At the r²SCAN level, a film with its surfaces parallel to the (010) planes of FeSr₂BaO₅ (~12 Å thick, indexed on the ordered crystal's axes, outermost O replaced by S) shows a largest spin moment on one atom of 3.908 μB.
At the PBE0 level, the Cd_Al defect (site 2 of 4) in kyanite (Al₂SiO₅) (sublattice concentration 1/8) shows a calculated widest gap near the Fermi level of 5.284 eV, a calculated gap between filled and empty levels of 1.803 eV, a net spin moment of the cell of 1 μB and a largest spin moment on one atom of 0.480 μB. Experimentally, undoped Al2SiO5 (kyanite, P-1) has a band gap of 9.4 eV (300 K, normal-incidence specular reflectance).
According to optB86b-vdW, rhombohedral HfLaAs₂(112̄0) surface (space group R3̄m) (10.0 Å thin film) has a calculated band gap of 0.0 eV.
At the vdW-DF-cx level, the (10-10) surface of Mg4NiAu2 (space group R-3m) (6.4 Å film) shows a density of states within about 0.2 eV of the Fermi level of 0.436 states/eV per atom.
At the PBEsol level, trigonal VTaN (space group P3m1) shows an energy of formation of -1.0 eV per atom.
According to optPBE-vdW, the Ce_Nb defect in trigonal niobium(II) sulfide (NbS) (space group P3m1) (sublattice concentration 1/18) (remark: doubtful: it includes the strain energy of another functional's geometry) has a substitution energy of -0.6 eV.
According to r²SCAN+D3(BJ), the Ga_Pt defect (next to 6 Se) in monoclinic PtSeTe (space group C2/m) (sublattice concentration 1/12) has a density of states within about 0.4 eV of the Fermi level of 0.251 states/eV per atom.
According to PET-OMat-S (machine-learned potential), rhombohedral Bi₂CuCs₅ (space group R3̄m) has a bulk modulus of 10 GPa.
According to SG4, the neutral Al_La defect in tetragonal Al₃Zn₄CuLa₂ (space group P4̄m2) (30-atom supercell, referenced to the pure elements) (remark: doubtful: it includes the strain energy of another functional's geometry) has a defect formation energy of 3.5 eV.
According to PBEsol, tetragonal RbF₂ (space group I4/mmm) has an elastic constant C44 of 8.55 GPa, a Poisson's ratio (Hill average) of 0.274, a longitudinal speed of sound in a polycrystal of 3.191 km/s, a transverse speed of sound in a polycrystal of 1.779 km/s and an elastic Debye temperature of 223.0 K.
At the LDA level, tetragonal Ir₃Sc₂Y(110) surface (space group P4/mmm) (9.2 Å thin film) (remark: doubtful: it includes the strain energy of another functional's geometry) shows a surface energy of 2.2 J/m².
According to PBEsol, rhombohedral ZnMg₄Se₅(112̄0) surface (space group R3m) (4.1 Å thin film) has an ionization potential of 6.2 eV.
According to LDA, orthorhombic Ag₂GeTe₃(100) surface (space group Imm2) (8.9 Å thin film) has an ionization potential of 5.1 eV.
According to TM, the Sb_Te defect (10-fold site) in tetragonal PbTl₄Te₃ (space group I4/mcm) (16.7% Sb substitution) has a calculated gap between filled and empty levels of 0.000 eV.
According to PBEsol, Y7LuC3N (space group R3m) has a calculated band gap of 0.0 eV.
At the mBEEF level, rhombohedral GaZnPdCa(112̄0) surface (space group R3m) (4.3 Å thin film) (remark: doubtful) shows a density of states within about 0.2 eV of the Fermi level of 0.661 states/eV per atom.
According to r²SCAN+SOC, tetragonal SnBa₄P(101) surface (space group P4/mmm) (4.6 Å thin film) has a work function of 2.0 eV.
According to MACE-MPA-0 (machine-learned potential), a neutral Ag vacancy in Ag3InTiSe4 (space group P-43m) (36-atom cell, from the pure elements) has a defect formation energy of 0.2 eV.
According to r²SCAN+rVV10, the Mn_Ti defect in cubic InNbTi₂ (space group Fm3̄m) (sublattice concentration 1/16) (remark: doubtful: the cells may be in different spin or electronic states, so their differences needn't come from the stated change) has a density of states within about 0.4 eV of the Fermi level of 0.811 states/eV per atom, a spin polarisation near the Fermi level of -0.15 % and a net spin moment of the cell of 2.724 μB.
According to r²SCAN+rVV10, a neutral Cu interstitial in Ni5O8 (space group R-3m) (26-atom cell) (remark: doubtful) has a density of states within about 0.4 eV of the Fermi level of 0.210 states/eV per atom, a spin polarisation near the Fermi level of 80.52 %, a net spin moment of the cell of 8.999 μB and a largest spin moment on one atom of 1.647 μB.
At the G0W0+BSE level, a sheet of TeSe2 (space group C2/m) (2 layers) shows a binding energy of the lowest direct exciton of 0.323 eV and an energy of the lowest bright exciton of 1.961 eV.
At the PET-OMat-S (machine-learned potential) level, the (010) surface of Y2ScIn3Se6 (space group C2/m) (18.0 Å film) shows a surface energy of 0.5 J/m².
According to PET-MAD-S 1.6 (machine-learned potential), the Na_Ca defect (site 2 of 3) in tetragonal Mg₄Ca₅Sr (space group P4/mmm) (sublattice concentration 1/20) has a substitution energy of 0.4 eV.
At the HSE06 level, monoclinic CoZnAg₂TeO₆ (space group C2) shows a calculated band gap of 2.1 eV.